At the rev-vdW-DF2 on r2SCAN+rVV10 geometries level, the reaction Sc-O + HF → Sc-F + H-O of one molecule with one Sc-O bond in vitreous Sc₂O₃ (at one 2.45 Å bond picked as typical, with the attacked Sc bonded to 7 O, and the leaving O to 5 Sc at angles of 89°, 89°, 92° and 155° to the bond) (remark: the same calculation in r2SCAN+rVV10 missed its lab check on reaction energies; a learned potential made the glass; other bonds change too; the search is unsure in glasses with a metal; the molecule falls apart with no barrier; the attacked bond doesn't fully break) shows a reaction energy relative to the gas-phase molecule and the pristine glass (negative = exothermic) of 0.17 eV.

According to DD-PBE0 on HSE06 geometries, N on O's site next to N on O's site in cubic Y2O3 [Ia-3] (charge +1, spin 1/2, about C2 symmetry, nucleus: N with 1 N at 1.38 Å and 3 Y at 2.27 to 2.48 Å, part of the defect and with the most spin, mean of 2 alike) has an a_iso(¹⁴N) of 13.2 MHz, an axial part b of the ¹⁴N hyperfine interaction (A∥ = a_iso + 2b) of 21.9 MHz, an e²Qq/h (¹⁴N) of -4.32 MHz and a Voronoi atomic spin population ρ of 0.446 electrons.

At the rev-vdW-DF2 level, Al(CH₃)I* → AlI* + CH₃* on the Al/Cu-terminated θ-CuAl₂(101) surface shows a TS Al···C distance (bond cleavage) of 2.43 Å, a TS imaginary mode frequency with a frozen slab (absolute value) of 49 cm^-1, a net Bader charge on the adsorbate in the activated complex of -0.33 e and a change in forward activation energy on including zero-point energy of -0.02 eV.

At the rev-vdW-DF2 level, the molybdenum film growth reaction MoO₂F₂(g) + 3 CH₃OH(g) → Mo(s) + 3 HCHO(g) + 2 H₂O(g) + 2 HF(g) (remark: this method missed its lab check, putting depositions too far uphill) shows a reaction energy without zero-point or thermal corrections of 3.92 eV, a reaction Gibbs energy at 200 °C with all gaseous species at partial pressures of 1 bar of 1.68 eV, a reaction Gibbs energy at 300 °C with all gaseous species at partial pressures of 1 bar of 1.28 eV and a reaction Gibbs energy at 400 °C with all gaseous species at partial pressures of 1 bar of 0.88 eV.

At the r2SCAN+rVV10 level, a Cl atom (in Cl3Ti; bonded to Ti, and to Zr of the surface; Cl-Ti 2.38 Å, Cl-surface Zr 2.76 Å) of the adsorbed product of the step O-H* + TiCl4 → O-TiCl3* + HCl on hydroxylated monoclinic ZrO₂(1̄11) surface (4.5 bridging OH/nm²) (coverage = 0.75/nm2) (remark: the product may have lower forms) shows a vertical position with respect to the top non-H surface atom prior to adsorption of 1.1 Å.

According to r2SCAN+rVV10, MgCp2 adsorbed on α-cristobalite SiO2(101) with 4.9 F per nm² (non-dissociative adsorption, θ = 0.61 nm⁻²) has a deformation energy of the surface of 0.02 eV, an adsorbate preparation energy of 0.01 eV, an interaction energy (E_int) of the distorted fragments, adsorbate and surface of -0.49 eV and a ΔE_c,nl on adsorption (nonlocal dispersion term) of -0.33 eV.

According to LAK ΔSCF on r2SCAN geometries, the O atom (of those within 4 Å) whose 1s level changes most at an O vacancy (charge +2) in gallium zinc oxide (amorphous, 2 Ga per 1 Zn) (remark: not checked against measurements; a learned potential made the glass; some sites include a lasting rearrangement of the glass) has a 1-standard-deviation spread of the O 1s XPS chemical shift over 34 sites of 0.50 eV.

According to LAK on r2SCAN geometries, an O atom (bonded to 2 Ga; to 1 In and 2 Ga without the defect; 1.55 Å from the defect) at interstitial H (charge -1; as a hydroxyl; nearest metals Ga at 2.4 Å, Ga at 2.5 Å, Ga at 2.5 Å, In at 2.9 Å and Ga at 3.2 Å) in amorphous In-Ga oxide (In:Ga = 1:2) (remark: such values missed their lab check; a learned potential made the glass; metals trap two of the electrons, and in HSE06 such forms are almost never as stable as charge +1) has a nuclear quadrupole coupling constant C_Q of ¹⁷O of 3.96 MHz.

At the DFT (r2SCAN) level, indium diffusing by the vacancy mechanism in AlCTa₂ [P6₃/mmc] (substitutional on the Al site, paired with V_Al) (remark: not checked against measurements) shows a binding energy of the solute–vacancy pair (positive values mean binding) of 0.12 eV.

At the binary-encounter-Bethe (BEB) theory on G0W0 levels//ωB97X-D3(BJ) level, gaseous ZnPh (name: phenylzinc) (remark: not checked against measurements) shows an electron-impact ionisation rate coefficient for Maxwellian electrons at kT = 2 eV of 9.8e-16 m³/s, an electron-impact ionisation rate coefficient for Maxwellian electrons at kT = 3 eV of 5.9e-15 m³/s, an electron-impact ionisation rate coefficient for Maxwellian electrons at kT = 5 eV of 3.1e-14 m³/s and an electron-impact ionisation rate coefficient for Maxwellian electrons at kT = 10 eV of 1.4e-13 m³/s.

At the DFT (r2SCAN) level, an O atom (bonded to 4 In; 3.51 Å from the defect) at an O vacancy with one H 2.3 Å away (charge -1; as H on metal; the missing O was bonded to 3 In; the metals nearest to the vacant site are In at 1.5 Å, In at 1.9 Å, In at 2.3 Å, In at 3.1 Å and In at 3.5 Å) in a-In–Ga–Zn–O with cation ratio In:Ga:Zn = 10:1:1 (remark: such values missed their lab check; a learned potential made the glass; it may ionize in a larger cell; metals trap two of the electrons, and in HSE06 such forms are almost never as stable as charge +1) shows a nuclear quadrupole coupling constant C_Q of ¹⁷O of 3.20 MHz and an asymmetry η_Q of the quadrupole coupling tensor of 0.56.

According to rev-vdW-DF2, the band of the bend of OH bonded to Al (mixed with the Al-O stretch of OH bonded to Al; 3 modes per cell) at the reacting site before the step O-H* + SiMe3(NMe2) → O-SiMe3* + HNMe2 on AlN(10-10), with one OH on each top Al and one H on each top N (0.9 nm² cell) (remark: not checked against measurements) has an integrated IR absorption intensity per cell, polarised along the surface normal of 52 km/mol.

At the DFT-PBEsol level, Ni3Al [Pm-3m] (L12 structure, in tension along [100], other stresses relaxed) (remark: past the first instability in PBEsol) shows a σ_true at 12.5% tensile strain of 20.3 GPa, a σ_true at 15% tensile strain of 24.0 GPa, a σ_true at 17.5% tensile strain of 27.5 GPa, a σ_true at 20% tensile strain of 30.7 GPa, a σ_true at 22.5% tensile strain of 33.4 GPa and a σ_true at 25% tensile strain of 35.6 GPa.

According to rev-vdW-DF2, (CH₃)₂NNH₂* → CH₃N(CH₂)NH₂* + H* on acac-precovered Rh(111) (1.9 acac/nm²) (1.57 nm² cell, acac: acetylacetonate) (remark: this method missed its lab check on clean surfaces' barriers; the barrier may be too high, as the path starts above the reactants' lowest state; the clean surface's cell may differ in width) has a change in transition-state energy from the clean surface, with both energies relative to the gas of 0.03 eV.

At the r2SCAN+rVV10 level, a CuInP2S6-type monolayer of AgScP2Se6 (relaxed from a polar start, dipole pointing up) (remark: this method missed its lab check; it has no polar well) shows a height of the mobile cation above the layer's middle of 0.004 Å.

According to LAK on r2SCAN geometries, an O atom (bonded to 2 In and 1 Zn at 1.95 to 2.12 Å) in a-In–Ga–Zn–O with cation ratio In:Ga:Zn = 2:1:3 (defect-free, melt-quenched sample 3) (remark: such values missed their lab check; a learned potential made the glass) has a nuclear quadrupole coupling constant C_Q of ¹⁷O of 4.42 MHz.